formula	method	remark	substitutional Nb energy relative to the most stable Nb site there [eV]	energy of the Nb–vacancy pair on the Rh lattice sites above the Nb ground-state configuration there [eV]	energy penalty for Nb as an interstitial or interstitialcy relative to its most stable state there [eV]
intergranular diffusion of Nb along the Σ5 (310)[001] symmetrical tilt boundary in fcc Rh	RPBE	the same calculation in r2SCAN missed its lab check	0.00	1.21	0.92